DFT results

NiCoWMn (space group Fmmm), -1.5% biaxial strain in the (001) plane by DFT (LDA) => volume 11.0 Å³ per atom